Calculated properties

1. TaF5···H pre-reaction complex for gas-phase abstraction leading to TaF4 + HF, spin-1/2 state: PW6B95-D3(BJ)//ωB97X-D3(BJ) (remark: not checked against measurements; strong spin-orbit coupling is left out) relative enthalpy ΔH at 298 K (isolated reactants taken as zero) 0.2 kJ/mol
2. reactant complex of the gas-phase reaction Hf(CH3)2Cp2 + Si(OH)(OSiH3)3 → Hf(CH3)Cp2(OH) + Si(CH3)(OSiH3)3, singlet; second reactant: a molecular model of a lone silanol; surface modeled: silica: ωB97M-V//ωB97X-D3(BJ) (remark: not checked against measurements) relative enthalpy ΔH at 298 K (isolated reactants taken as zero) -30.8 kJ/mol
3. the reactant complex of the gas-phase ligand exchange Ni(tmeda)Cl2 + SiH2Cl2 → NiH(tmeda)Cl + SiHCl3, triplet; tmeda: tetramethylethylenediamine: ωB97M-V//ωB97X-D3(BJ) (remark: not checked against measurements) relative enthalpy ΔH at 298 K (isolated reactants taken as zero) -25.7 kJ/mol
4. post-reactive complex for MoI4 + Al(CH3)3 → Mo(CH3)I3 + Al(CH3)2I (ligand exchange, gas phase), spin triplet: PBE0-D3(BJ)//ωB97X-D3(BJ) (remark: not checked against measurements) relative enthalpy ΔH at 298 K (isolated reactants taken as zero) -105.8 kJ/mol
5. product complex of the gas-phase silylation Rh(C2H4)2(acac) + Si2H6 → Rh(C2H4)2(SiH3) + SiH3OC(CH3)(CHC(CH3)(O)), singlet; acac: acetylacetonate: PW6B95-D3(BJ)//ωB97X-D3(BJ) (remark: not checked against measurements) relative enthalpy ΔH at 298 K (isolated reactants taken as zero) -116.1 kJ/mol
6. reactant complex of the gas-phase oxygen transfer Rh(acac)(CO) + N2O → RhO(acac)(CO) + N2, singlet; acac: acetylacetonate: PBE0-D3(BJ)//ωB97X-D3(BJ) (remark: not checked against measurements) relative enthalpy ΔH at 298 K (isolated reactants taken as zero) -101.0 kJ/mol
7. reactant complex of the gas-phase protolysis ScCp3 + HCOOH → Sc(HCOO)Cp2 + CpH, singlet spin state: ωB97M-V//ωB97X-D3(BJ) (remark: not checked against measurements) relative enthalpy ΔH at 298 K (isolated reactants taken as zero) -56.8 kJ/mol
8. reactant complex of the gas-phase oxidative addition Rh(acac)(CO) + HCl → RhH(acac)Cl(CO), singlet; acac: acetylacetonate: PW6B95-D3(BJ)//ωB97X-D3(BJ) (remark: not checked against measurements) relative enthalpy ΔH at 298 K (isolated reactants taken as zero) -74.9 kJ/mol
9. reactant complex of the gas-phase reaction MoH2Cp2 + Si(OH)(NH2)3 → MoH2(OSi(NH2)3)Cp + CpH, singlet; second reactant: a molecular model of a silanol on nitride; surface modeled: silicon nitride: PW6B95-D3(BJ)//ωB97X-D3(BJ) (remark: not checked against measurements) relative enthalpy ΔH at 298 K (isolated reactants taken as zero) -35.7 kJ/mol
10. reactant complex of the gas-phase reaction Hf(CH3O)3Cp + B(OH)(OSiH3)2 → Hf(OB(OSiH3)2)(CH3O)3 + CpH, singlet; second reactant: a molecular model of boron's hydroxyl; surface modeled: silica: PBE0-D3(BJ)//ωB97X-D3(BJ) (remark: not checked against measurements) relative enthalpy ΔH at 298 K (isolated reactants taken as zero) -74.7 kJ/mol
11. an intermediate of the gas-phase ligand exchange MoF6 + AlI3 → MoF5I + AlFI2, singlet, with both the old and the new bonds: PW6B95-D3(BJ)//ωB97X-D3(BJ) (remark: not checked against measurements) relative enthalpy ΔH at 298 K (isolated reactants taken as zero) -46.5 kJ/mol
12. reactant complex of the gas-phase oxidative addition MoCp2 + SiH2Cl2 → Mo(SiH2Cl)Cp2Cl, spin triplet: PBE0-D3(BJ)//ωB97X-D3(BJ) (remark: not checked against measurements) relative enthalpy ΔH at 298 K (isolated reactants taken as zero) -17.0 kJ/mol